When tetragonal Hf4IrPd (space group P4/mcc) is calculated with r²SCAN, the 5d-projected electron count per Hf site in the occupied bands is 3.0, the occupied Hf 5d band centre relative to EF is -1.93 eV, the 5d-projected electron count per Ir site in the occupied bands is 7.9, the occupied Ir 5d band centre relative to EF is -3.64 eV, the 4d-projected electron count per Pd site in the occupied bands is 9.1 and the occupied Pd 4d band centre relative to EF is -4.13 eV.